According to band alignment (HSE06, as a correction to r²SCAN+rVV10), monoclinic As2Se3(010) (space group P21/c) has a HER driving force of conduction-band electrons at pH 7 from HSE06 of 0.28 eV, a band-edge overpotential for oxygen evolution χ(O₂) at pH 7 (HSE06) of 0.18 eV and a minimum HSE06 band-edge margin of the lowest-energy surface for straddling the water redox potentials at neutral pH of 0.18 eV.